Calculated properties

According to DFT (PBEsol), fcc Pt (+1.5% biaxial strain in the (111) plane) has a basal-plane ρe-ph at 300 K of 8.432 uOhm cm, a phonon-limited resistivity along the c axis at 300 K of 7.403 uOhm cm, an electron-phonon coupling constant λ of 0.547 and an electronic MFP λe (T = 300 K) of 5.881 nm. In experiments on unstrained Pt (Fm-3m), the resistivity is 9.83 μΩ cm (annealed), the resistivity is 11 μΩ cm (bulk) and the electron–phonon coupling constant is 0.6 (empirical, from tunnelling, Tc and specific heat). At the DFT-LDA level, HgO2 (Pa-3) (remark: without LO-TO splitting) shows a highest phonon wavenumber at q = 0 (without LO–TO splitting) of 796 cm⁻¹. At the PET-OMAD-S (machine-learned potential) level, ZnInGa3 (Cm) (remark: without LO-TO splitting) shows a highest phonon wavenumber at q = 0 (without LO–TO splitting) of 222 cm⁻¹. At the DFT-LDA level, Rb2SnHg2Te4 (C2/m) shows a volume per atom of 33.3 A^3/atom. At the r²SCAN+rVV10 level, GaSb3STe5 (R3m) (at 4 GPa) shows a lattice parameter along the a axis of 4.070 angstrom, a lattice parameter c of 56.86 angstrom, a calculated density of 6.747 g cm⁻³, a mean nearest-neighbour distance of 2.854 angstrom, a shortest Te–neighbor distance in the first coordination shell of 2.732 angstrom and a first-shell Te bond distance (max.) of 3.133 angstrom. According to r²SCAN+D3(BJ), SrMgC2O6 (R-3) (-2% biaxial strain in the (0001) plane) has a volume per atom of 11.2 A^3/atom. At the r²SCAN+rVV10 level, Cd3NCl2I (Pm) shows an E_f of -0.64 eV per atom. At the r²SCAN-L level, CaLaAgCu (F-43m) shows a mean density of states in a window of roughly ±0.2 eV centred on EF of 0.780 states/eV per atom and an average vF of 4.125 10⁵ m/s.